compound & space group & functional & result \\
\hline
BaSr$_3$Sn$_2$Te$_6$ & Cm, no. 8 & GGA-PBEsol & mean distance from Ba to its 6 nearest neighbours 3.402 Å; mean distance from Sr to its 6 nearest neighbours 3.306 Å \\
Ba2Hf3S8 & C2/m & r²SCAN & mean distance from Ba to its 6 nearest neighbours 3.118 Å \\
Ba$_3$Sr$_3$S$_2$Se$_4$ & Cm, no. 8 & HSE & mean distance from Ba to its 6 nearest neighbours 3.222 Å; mean distance from Sr to its 6 nearest neighbours 3.164 Å \\
Ba6SSe3Te2 & C2/m & r²SCAN & mean distance from Ba to its 6 nearest neighbours 3.379 Å \\
BaSr$_5$SSe$_3$Te$_2$ & Cm, no. 8 & r²SCAN & mean distance from Ba to its 6 nearest neighbours 3.289 Å; mean distance from Sr to its 6 nearest neighbours 3.212 Å \\